Simulation summary

Compound; Symmetry; Case; Theory; Remark; Result
La3YO6; Ia-3; O vacancy; r2SCAN with HSE06 band edges; further charges may be stable; "E(2+/+) - E_VBM 2.84 eV; E_CBM - E(2+/+) 1.69 eV; E(+/0) - E_VBM 3.94 eV; E_CBM - E(+/0) 0.58 eV"
alpha-quartz silica; P3221; sulfur-vacancy pair (S_O–V_Si); PBE0; S_O–v_Si(-4) may not be converged; E(2-/4-) - E_VBM 7.32 eV
orthorhombic LaGaOS2; Pbcm; oxygen vacancy (V_O); DD-RSH-CAM; further charges may be stable; "E(0/2-) - E_VBM 3.08 eV; E_CBM - E(0/2-) 0.34 eV"
tetragonal Zn3BeSe4; I-42m; selenium vacancy (V_Se); HSE06; -; "E(2+/0) - E_VBM 1.34 eV; E_CBM - E(2+/0) 1.63 eV; E(0/2-) - E_VBM 2.70 eV; E_CBM - E(0/2-) 0.28 eV"
monoclinic RbZn4(BO3)3; P2/c; barium substituting for rubidium (Ba_Rb); HSE06; -; "E(+/-) - E_VBM 4.38 eV; E_CBM - E(+/-) 0.38 eV"
cubic ordered In0.25Al0.75P; P-43m; carbon substituting for phosphorus (C_P); HSE06; -; "E(0/-) - E_VBM 0.14 eV; E_CBM - E(0/-) 2.27 eV"
delafossite AgScO2; R-3m; Ag on Sc's site; HSE06; -; "E(+/0) - E_VBM 0.18 eV; E_CBM - E(+/0) 3.34 eV; E(0/-) - E_VBM 1.05 eV; E_CBM - E(0/-) 2.46 eV; E(-/2-) - E_VBM 1.85 eV; E_CBM - E(-/2-) 1.67 eV"
tetragonal ZrGeO4 (zirconium germanate); I41/a; germanium-on-zirconium antisite defect (Ge_Zr); DD-RSH-CAM; -; "E(4+/2+) - E_VBM 1.98 eV; E_CBM - E(4+/2+) 4.99 eV; E(2+/0) - E_VBM 1.99 eV; E_CBM - E(2+/0) 4.98 eV; E(0/2-) - E_VBM 4.37 eV; E_CBM - E(0/2-) 2.60 eV"
cubic indium oxide; -; beryllium substituting for indium (Be_In), site 24d at 0.28 0 0.25; r2SCAN with HSE06 band edges; -; "E(3+/2+) - E_VBM 0.45 eV; E_CBM - E(3+/2+) 2.15 eV; E(2+/+) - E_VBM 0.87 eV; E_CBM - E(2+/+) 1.73 eV; E(+/0) - E_VBM 1.35 eV; E_CBM - E(+/0) 1.24 eV"
rhombohedral ZnInAsTe; R3m; oxygen substituting for arsenic (O_As); r2SCAN+rVV10 with HSE06 band edges; -; "E(+/0) - E_VBM 0.87 eV; E_CBM - E(+/0) 0.14 eV; E(0/-) - E_VBM 0.96 eV; E_CBM - E(0/-) 0.05 eV"
monoclinic Sr2P2S6; P21/c; fluorine substituting for sulfur (F_S), site 4e at 0.09 0.2 0.94; HSE06; -; "E(+/-) - E_VBM 2.00 eV; E_CBM - E(+/-) 2.27 eV"
cristobalite-type BPO4; I-4; Si on B's site; r2SCAN with HSE06 band edges; -; "E(+/-) - E_VBM 6.59 eV; E_CBM - E(+/-) 2.92 eV; E(-/2-) - E_VBM 8.32 eV; E_CBM - E(-/2-) 1.19 eV; E(2-/3-) - E_VBM 9.04 eV; E_CBM - E(2-/3-) 0.47 eV"